Computed values

Q: What does MS2 give for cubic O3SrTi (biaxial ε_∥ = +2.4%, (110) plane)?
A: The energy relative to the unstrained cell is 14.81 meV/atom and the mean in-plane stress, positive in tension is 8.372 GPa.

Q: What does PET-OMAD-S (machine-learned potential) give for Al8AsP4Sb3 (R3m, no. 160) (biaxial ε_∥ = -3%, (0001) plane)?
A: The energy relative to the unstrained cell is 18.79 meV/atom and the mean in-plane stress, positive in tension is -4.324 GPa.

Q: What does GGA-PBEsol give for kesterite-type Cu2Se4SnZn (biaxial ε_∥ = +1%, (001) plane)?
A: The energy relative to the unstrained cell is 0.632 meV/atom and the mean in-plane stress, positive in tension is 0.632 GPa.

Q: What does PET-OMat-S (machine-learned potential) give for 15R-CSi ((0001) biaxial strain, ε_∥ = +1%, ε_⊥ = 0)?
A: The energy relative to the unstrained cell is 3.732 meV/atom and the mean in-plane stress, positive in tension is 5.562 GPa.

Q: What does GGA-PBEsol give for AlO4ScZn (R3m, no. 160) (biaxial ε_∥ = +2%, (0001) plane)?
A: The energy relative to the unstrained cell is 7.785 meV/atom and the mean in-plane stress, positive in tension is 5.608 GPa.

Q: What does MACE-MPA-0+D3(BJ) (machine-learned potential) give for CaP2Zn2 (P-3m1, no. 164) (biaxial ε_∥ = -3%, (10-10) plane)?
A: The energy relative to the unstrained cell is 16.55 meV/atom and the mean in-plane stress, positive in tension is -4.884 GPa.

Task: estimate the PET-MAD-S 1.6+D3(BJ) (machine-learned potential) result for HfS2Se2Zr (P3m1, no. 156) ((0001) biaxial strain, ε_∥ = +2.4%, ε_⊥ = 0).
Answer: energy relative to the unstrained cell 12.54 meV/atom and mean in-plane stress, positive in tension 3.358 GPa

Q: What does bond-order (force field) give for CdZnTe2 (P3m1) (+1.5% uniaxial strain along [11-20])?
A: The energy relative to the unstrained cell is 1.138 meV/atom and the uniaxial stress, positive in tension is 0.758 GPa.

Task: estimate the PET-OMat-S (machine-learned potential) result for hexagonal WC (P-6m2) (-1.5% biaxial strain in the (0001) plane).
Answer: energy relative to the unstrained cell 12.72 meV/atom and mean in-plane stress, positive in tension -13.21 GPa

Task: estimate the GFN1-xTB (tight binding) result for rock-salt NTi (Fm-3m, no. 225) (-2% [001] uniaxial strain).
Answer: energy relative to the unstrained cell 2.889 meV/atom and uniaxial stress, positive in tension -5.606 GPa

Q: What does GGA-PBEsol give for SnSi2O6 (C2/c) (-1% biaxial strain in the (100) plane)?
A: The energy relative to the unstrained cell is 1.908 meV/atom and the mean in-plane stress, positive in tension is -2.189 GPa.

Q: What does PET-MAD-S 1.6 (machine-learned potential) give for Co4Nb2TaTi (Amm2, no. 38) (-1.6% [001] uniaxial strain)?
A: The energy relative to the unstrained cell is 2.130 meV/atom and the uniaxial stress, positive in tension is -3.174 GPa.

Task: estimate the PET-OMat-S (machine-learned potential) result for BSc3Sn (Pm-3m, no. 221) (+2% [111] uniaxial strain).
Answer: energy relative to the unstrained cell 3.658 meV/atom and uniaxial stress, positive in tension 2.888 GPa

Q: What does SevenNet-l3i5 (machine-learned potential) give for a two-dimensional crystal of Cl4F2Zr3 (uniaxial strain ε_yy = +0.75%, y in-plane and ⊥ shortest lattice vector)?
A: The energy relative to the unstrained cell is 0.334 meV/atom and the uniaxial stress, positive in tension is 0.477 N/m.

Task: estimate the SevenNet-0 (machine-learned potential) result for paraelectric LiNbO3 (R-3c) (-4.5% biaxial strain in the (0001) plane, other dimensions held).
Answer: energy relative to the unstrained cell 49.53 meV/atom and mean in-plane stress, positive in tension -17.97 GPa

Q: What does GGA-PBE give for O9TeW2 (Cmmm, no. 65) ([100]–[001] shear strain: +3%)?
A: The energy relative to the unstrained cell is 2.574 meV/atom and the shear stress is 1.808 GPa.